Calculated properties

* Ni2LiAsP (space group Cmcm, no. 63): PET-OMat-S (machine-learned potential) speed of sound (shear waves, polycrystal) 2.183 km/s, Debye temperature derived from elastic moduli 302.5 K
* Sc2NbPt6Ni3 intermetallic (space group C2/m, no. 12): HSE06 computed band-gap energy 0.00 eV